## ordered CsAuI1.5Br1.5 (Fmm2)
SevenNet-l3i5 (machine-learned potential) results
highest Γ-point phonon frequency of the simulation cell: 211.2 cm-1
ΔH_mix relative to CsAuBr3 (I4/mmm) and CsAuI3 (I4/mmm): -3.539 meV per atom

## SnSi5 (P2/m)
MACE-MPA-0 (machine-learned potential) results
cell volume per atom: 23 Å^3/atom